{"formula": "As6Mg3Si3TeZn", "sg": "R3", "xc": "r²SCANh", "remark": "without LO-TO splitting", "highest phonon wavenumber at q = 0 (without LO–TO splitting) [cm^-1]": 403}
{"formula": "CsCl-type LiAg", "sg": "Pm-3m", "case": "spin-orbit: if heavy", "xc": "r²SCAN", "r2SCAN electron-phonon resistivity at 300 K in the lowest-resistivity direction, including any SOC correction [uOhm cm]": 7.66, "ratio of worst-direction to best-direction resistivity in r2SCAN, after any SOC correction": 1.00, "ρph(77 K) from Ziman's formula (r2SCAN, with any SOC correction) [uOhm cm]": 1.50, "temperature coefficient of the phonon-limited resistivity at 300 K (r2SCAN, with any spin-orbit correction) [% per K]": 0.362, "τ_Drude(300 K) [fs]": 10.7, "plasma energy ħω_p (r2SCAN) [eV]": 7.74}
{"formula": "Ba3P(021) surface", "sg": "C2/m", "xc": "DFT-LDA", "workfunction [eV]": 2.42}
{"formula": "BReW", "sg": "Ima2", "xc": "r²SCAN", "volume per atom [Å3/atom]": 11.9}
{"formula": "MgCd3Sb8", "sg": "C222", "case": "temperature: 300, bands: hse06, carriers: holes, doping: 19", "xc": "AMSET without the carriers' screening of phonons (r²SCAN's bands fitted to HSE06's, with spin-orbit coupling)", "p-type carrier mobility at 300 K computed with AMSET [cm²/(V s)]": 156, "hole drift mobility along the second-best axis at T = 300 K from AMSET [cm²/(V s)]": 132, "polar optical phonon (POP) fraction of intrinsic hole scattering at 300 K [%]": 97, "intrinsic hole–polar-phonon scattering rate at 300 K [per ps]": 30.4, "hole mobility at p = 10¹⁹ cm⁻³ and 300 K (AMSET) [cm²/(V s)]": 104, "AMSET-predicted p-type electrical conductivity at a carrier density of 10¹⁹ cm⁻³ and T = 300 K [S/cm]": 167}
{"formula": "B12CaN8O8Sr", "sg": "C2", "case": "temperature: 300", "xc": "Boltzmann equation in the hybrid HSE06", "mean frequency-normalised phonon linewidth at 300 K from HSE06 Boltzmann transport [%]": 1.75, "off-diagonal share of the lattice thermal conductivity at 300 K in an HSE06 BTE calculation [%]": 7.50}
{"formula": "Be2CoNi", "sg": "Fm-3m", "xc": "GGA-PBEsol", "volumetric mass density [g/cm^3]": 6.64, "signed distance to the hull of all other phases (positive above) [meV atom⁻¹]": -3, "density of states at the Fermi level [per eV per atom]": 0.36}
{"formula": "Tl2Ag2HgZn3As4Se12", "sg": "P1", "xc": "r²SCAN", "volume per atom [Å3/atom]": 28.7}
{"formula": "GaInS2", "sg": "Pnma", "xc": "r²SCAN+rVV10", "formation enthalpy [eV per atom]": -0.71}
{"formula": "delafossite copper scandium oxide", "sg": "R-3m", "case": "temperature: 300", "xc": "r²SCAN", "relative weight of four-phonon processes in the scattering of heat-conducting phonons at 300 K (r2SCAN Boltzmann transport) [%]": 17.0, "κ-weighted median phonon MFP (r2SCAN, BTE, 300 K) [nm]": 76.2}
{"formula": "beta-ruthenium tetraphosphide(11-2) surface", "xc": "r²SCAN", "workfunction [eV]": 5.13}
{"formula": "AgBi3PbTe3", "sg": "Pm-3m", "xc": "r²SCAN+rVV10", "volumetric mass density [g/cm^3]": 8.79, "signed distance to the hull of all other phases (positive above) [meV atom⁻¹]": 196, "cohesion energy [eV per atom]": 2.72, "density of states at the Fermi level [per eV per atom]": 0.419}